Compound & Symmetry & Theory & Elastic constant C12 [GPa] & Elastic constant C13 [GPa] & Elastic constant C33 [GPa] & Elastic constant C44 [GPa] & Maximum site-projected spin moment [μ_B] & Poisson's ratio (Hill) \\
\hline
MgFePt2 & P4/mmm, no. 123 & rVV10 & 73.81 & 120.5 & 210.7 & 89.94 & 3.076 & 0.294 \\